Computed values

AlN(10-10), with one NH2 on each top Al and one H on each top N, band of the bend of NH bonded to Al and Hf (mixed with the antisymmetric Al-N stretch of NH bonded to three Al; the lower in wavenumber of 2 such; one mode per cell) at the reacting site before the step N-H* + N-Hf(NH2)3* → (N)2Hf(NH2)2* + NH3 (earlier: HfCl4 binds at N-H and loses Cl as HCl, then NH3 replaces the grafted group's Cl with NH2, releasing HCl (three times)), 0.9 nm² cell
functional: r2SCAN+rVV10
remark: not checked against measurements; less sure, as it couples to atoms that were held
infrared intensity (per cell, field normal to the surface): 0.1 km/mol

alpha-cristobalite SiO2 (101) surface carrying 4.9 × 10¹⁴ single silanols/cm², band of the S-H stretch of SH bonded to Hf (one mode per cell) at the reacting site after the step O-HfI3* + H2S → O-HfI2(SH)* + HI (earlier: HfI4 binds at O-H and loses I as HI), computational cell 1.6 nm² in area
functional: PBEsol
remark: not checked against measurements; the product may have lower forms; rough, from few k-points
infrared intensity (per cell, summed over both in-plane directions): 0.0 km/mol

β-Si3N4(0001) with 6.0 NH2 and 6.0 NH per nm², band of the rock of CH3 bonded to Si (mixed with the Si-N stretch of NH2 bonded to Si; the highest in wavenumber of 3 such; 3 modes per cell) at the reacting site after the step N-H* + SiMe3Cl → N-SiMe3* + HCl, 1.5 nm² cell
functional: rev-vdW-DF2
remark: not checked against measurements; the product may have lower forms
infrared intensity (per cell, field normal to the surface): 42 km/mol

clean Ir(111), band of the Ir-O stretch of O bonded to Ir and Mo (mixed with the Mo-Cl stretch of Cl bonded to Ir and Mo; one mode per cell) at the reacting site after the step MoO2Cl2 → MoOCl2* + O*, computational cell 1.0 nm² in area
functional: r2SCAN+rVV10
remark: not checked against measurements; the product may have lower forms
infrared intensity (per cell, field normal to the surface): 0.1 km/mol

Si(100)-(2×1):H with one H bonded to each Si of every dimer, band of the C-H stretch of CH bonded to two C (5 modes per cell) at the reacting site after the step Si-H* + SiPh(OMe)3 → Si-SiPh(OMe)2* + MeOH, computational cell 1.2 nm² in area
functional: r2SCAN+rVV10
remark: not checked against measurements; the product may have lower forms
infrared intensity (per cell, field normal to the surface): 8.0 km/mol

clean Mo(110), band of the rock of CH3 bonded to Al (mixed with the Al-C stretch of CH3 bonded to Al; the higher in wavenumber of 2 such; one mode per cell) at the reacting site after the step AlMe2(OiPr) → AlMe(OiPr)* + Me*, computational cell 1.1 nm² in area
functional: r2SCAN+rVV10
remark: not checked against measurements; the product may have lower forms
infrared intensity (per cell, field normal to the surface): 24 km/mol

amorphous InGaZnO4 with 6.9 OH per nm², band of the bend of CH bonded to two C and O (mixed with the umbrella of CH3 bonded to C; 2 modes per cell) at the reacting site after the step O-AlMe(OiPr)* + H2O → O-Al(OH)(OiPr)* + CH4 (earlier: AlMe2(OiPr) monomer binds at O-H and loses Me as CH4), 1.2 nm² cell
functional: rev-vdW-DF2
remark: not checked against measurements; one small patch, and a learned potential made the glass; the product may have lower forms
infrared intensity (per cell, field normal to the surface): 0.3 km/mol

(110) surface of GaAs with one OH group bonded to each outermost gallium and one hydrogen atom to each outermost arsenic, band of the Mo-O stretch of O bonded to Ga and Mo (mixed with the Ga-O stretch of O bonded to Ga and Mo; one mode per cell) at the reacting site after the step O-H* + MoO2Cl2 → O-MoO2Cl* + HCl, computational cell 1.4 nm² in area
functional: PBEsol
remark: not checked against measurements; the product may have lower forms
infrared intensity (per cell, field normal to the surface): 22 km/mol

clean Ru(0001), band of the symmetric Si-Cl stretch of Cl bonded to Ru and Si (mixed with the Ru-Si stretch of Si bonded to three Cl and Ru; one mode per cell) at the reacting site after the step SiCl4 → SiCl3* + Cl*, computational cell 1.0 nm² in area
functional: r2SCAN+rVV10
remark: not checked against measurements; the product may have lower forms
infrared intensity (per cell, field normal to the surface): 1.7 km/mol

bare h-La2O3(0001), band of the C-H stretch of CH3 bonded to N (the highest in wavenumber of 3 such; one mode per cell) at the reacting site after the step SiMe3(NMe2) → SiMe3* + NMe2*, computational cell 1.2 nm² in area
functional: PBEsol
remark: not checked against measurements; the product may have lower forms; rough, from few k-points
infrared intensity (per cell, summed over both in-plane directions): 2.5 km/mol